Computed values

formula  space group  case  functional  result
As2PoTe2  #12  -  r2SCAN+rVV10  calculated band gap 0.48 eV
HgZn2F6  #31  -  r2SCAN  density 6.57 g/cm³; energy above competing phases 29 meV/atom; cohesive energy 3.20 eV/atom
Cs2PuO4  #139  -  r2SCAN  volume 20.4 Å³/atom
Na2CeF6  #150  -  r2SCAN  formation energy -3.60 eV/atom
CuFeO(AsO4)  #15  transition: Néel  r2SCAN linear response, mean field  mean-field Néel temperature by linear response 386 K
LiBeSb  #186  -  HSE06  formation energy -0.34 eV/atom
Na2Zn2AsP  #99  -  r2SCANh  calculated band gap 1.57 eV
Li2CoO3  C2/m  -  r2SCAN+U  magnetic moment 0.83 μB/atom
BaRh2Ge2  #139  -  PBE  magnetic moment 0.00 μB/atom
LuAgS2  #109  -  r2SCAN  formation energy -1.49 eV/atom
ThSiO4  I41/a  -  r2SCAN  electronic permittivity by r2SCAN 3.87
LaHfN3  #59  -  HSE06  volume 14.5 Å³/atom